## solid Cu(C7H10F6NO)2 (C7H10F6NO has SMILES CNC(C)CC([O-])(C(F)(F)F)C(F)(F)F), molecular solid, P2/c, 2 f.u. per primitive cell
rev-vdW-DF2 results
average copper–oxygen bond length: 1.918 Å
average copper–nitrogen bond length: 2.035 Å
smallest intermolecular F–H separation: 2.35 Å
smallest intermolecular F–C separation: 3.09 Å
smallest intermolecular C–H separation: 2.95 Å
smallest intermolecular Cu–F separation: 4.32 Å

## solid Cu(hfac)2, molecular solid crystallizing in P$\bar{1}$, primitive cell containing 1 formula unit
rev-vdW-DF2 results
average copper–oxygen bond length: 1.939 Å
smallest intermolecular F–C separation: 3.00 Å
smallest intermolecular F–H separation: 2.44 Å
shortest intermolecular F···F distance: 2.91 Å
smallest intermolecular Cu–F separation: 2.77 Å